Computed values

Ti5GaAl4 (space group P4/mmm) was studied in r²SCAN, where its nearest-neighbour bond length d(Ti–Ga) equals 2.79 Å, its closest Al–Al contact distance equals 2.81 Å and its closest Ti–Ti contact distance equals 2.81 Å. Within r²SCAN, Dy2Al (space group Pnma, #62) is found to have a nearest-neighbour bond length d(Dy–Al) of 3.05 Å. K4RuO4 (space group I4/m, #87) was studied in r²SCAN, where its nearest-neighbour bond length d(Ru–O) equals 1.90 Å and its nearest-neighbour bond length d(K–O) equals 2.56 Å. BaIr2Zn5 (space group Immm, #71) was studied in r²SCAN, where its nearest-neighbour bond length d(Ir–Zn) equals 2.42 Å and its nearest-neighbour bond length d(Ba–Ir) equals 3.50 Å. Within r²SCAN, MnRhCu2 (space group P4/mmm, #123) is found to have a closest Cu–Cu contact distance of 2.58 Å and a nearest-neighbour bond length d(Mn–Rh) of 2.58 Å. Within r²SCAN+rVV10, C13H9ClCu2N4 (space group P-1, #2) is found to have a nearest-neighbour bond length d(C–H) of 1.08 Å, a nearest-neighbour bond length d(C–N) of 1.35 Å, a closest N–N contact distance of 1.35 Å, a closest C–C contact distance of 1.38 Å, a nearest-neighbour bond length d(Cu–N) of 1.89 Å and a nearest-neighbour bond length d(Cu–Cl) of 2.33 Å. C13H9MnNO5 (space group Imma, #74) was studied in r²SCAN+rVV10, where its nearest-neighbour bond length d(H–C) equals 1.08 Å, its nearest-neighbour bond length d(C–O) equals 1.26 Å, its nearest-neighbour bond length d(N–O) equals 1.32 Å, its closest C–C contact distance equals 1.38 Å and its nearest-neighbour bond length d(Mn–O) equals 2.13 Å. Sc3Cu2Zn3 (space group P-62m) was studied in r²SCAN, where its nearest-neighbour bond length d(Cu–Zn) equals 2.63 Å and its nearest-neighbour bond length d(Sc–Cu) equals 2.70 Å. AgZnSn (space group I4/mmm, #139) was studied in r²SCAN, where its closest Zn–Zn contact distance equals 2.63 Å, its nearest-neighbour bond length d(Ag–Zn) equals 2.72 Å and its closest Sn–Sn contact distance equals 3.09 Å. Within r²SCAN, ZrCo2Zn20 (space group Fd-3m) is found to have a nearest-neighbour bond length d(Co–Zn) of 2.43 Å, a closest Zn–Zn contact distance of 2.54 Å and a nearest-neighbour bond length d(Zr–Zn) of 2.97 Å. Within r²SCAN, ScRh2Zn (space group P4/mmm) is found to have a nearest-neighbour bond length d(Rh–Zn) of 2.63 Å and a nearest-neighbour bond length d(Sc–Rh) of 2.73 Å. Zr3InS (space group C2/m, #12) was studied in r²SCAN, where its nearest-neighbour bond length d(Zr–S) equals 2.52 Å and its closest In–In contact distance equals 2.76 Å. Within r²SCAN, Sc6PtBi2 (space group P-62m, #189) is found to have a nearest-neighbour bond length d(Sc–Pt) of 2.73 Å and a nearest-neighbour bond length d(Sc–Bi) of 3.05 Å. UBiSb (space group P4/nmm, #129) was studied in r²SCAN+rVV10, where its closest Bi–Bi contact distance equals 3.12 Å and its nearest-neighbour bond length d(U–Sb) equals 3.15 Å. Ni15PdZn4 (space group P4/mmm, #123) was studied in r²SCAN, where its closest Ni–Ni contact distance equals 2.49 Å, its nearest-neighbour bond length d(Ni–Zn) equals 2.49 Å and its nearest-neighbour bond length d(Ni–Pd) equals 2.51 Å. Within r²SCAN, CrNi6Sb (space group P4/mmm) is found to have a nearest-neighbour bond length d(Cr–Ni) of 2.49 Å, a closest Ni–Ni contact distance of 2.49 Å and a nearest-neighbour bond length d(Ni–Sb) of 2.56 Å. Nb2AlSb3 (space group P-4m2, #115) was studied in r²SCAN, where its nearest-neighbour bond length d(Al–Sb) equals 2.71 Å, its nearest-neighbour bond length d(Nb–Al) equals 2.87 Å and its nearest-neighbour bond length d(Nb–Sb) equals 2.87 Å. Y6Si2TeSe3 (space group C2/m, #12) was studied in r²SCAN+rVV10, where its nearest-neighbour bond length d(Y–Si) equals 2.80 Å, its nearest-neighbour bond length d(Y–Se) equals 2.84 Å and its nearest-neighbour bond length d(Y–Te) equals 3.03 Å. TaCoZn (space group Cmcm) was studied in r²SCAN, where its closest Zn–Zn contact distance equals 2.45 Å, its nearest-neighbour bond length d(Co–Zn) equals 2.52 Å and its nearest-neighbour bond length d(Ta–Co) equals 2.54 Å. Within r²SCAN, Hf2CrB6 (space group P6/mmm) is found to have a closest B–B contact distance of 1.76 Å, a nearest-neighbour bond length d(Cr–B) of 2.44 Å and a nearest-neighbour bond length d(Hf–B) of 2.47 Å. RbNaNpBr6 (space group P-31c, #163) was studied in r²SCAN+U, where its nearest-neighbour bond length d(Np–Br) equals 2.78 Å, its nearest-neighbour bond length d(Na–Br) equals 2.96 Å and its nearest-neighbour bond length d(Rb–Br) equals 3.44 Å. Within r²SCAN+rVV10, Cs2NbI5Br (space group I4mm, #107) is found to have a nearest-neighbour bond length d(Nb–Br) of 2.53 Å, a nearest-neighbour bond length d(Nb–I) of 2.77 Å and a nearest-neighbour bond length d(Cs–I) of 3.98 Å. Mg5Zn2Al (space group P63/mmc, #194) was studied in r²SCAN, where its nearest-neighbour bond length d(Zn–Al) equals 2.53 Å, its nearest-neighbour bond length d(Mg–Al) equals 2.69 Å and its nearest-neighbour bond length d(Mg–Zn) equals 2.73 Å. Within r²SCAN, BaCeZn2Si2 (space group P-3m1) is found to have a nearest-neighbour bond length d(Zn–Si) of 2.45 Å, a nearest-neighbour bond length d(Ce–Zn) of 3.19 Å and a nearest-neighbour bond length d(Ba–Si) of 3.55 Å.